Simulation summary

formula  case  functional  shortest distance from the molecule's O to an inhibitor's H [Å]  height of the precursor's Ru above the undisturbed layer's top heavy atom [Å]  net Bader charge of the adsorbed molecule [e]
Mo(110) (clean surface)  tricarbonyl(trimethylenemethane)ruthenium adsorbed on a full inhibitor layer of butanethiol (bound by BuSH → C4H9S* + ½ H2; 5.9 per nm²), less one molecule per cell,, 1.54 nm² cell  r2SCAN+rVV10  2.57  3.2  -0.01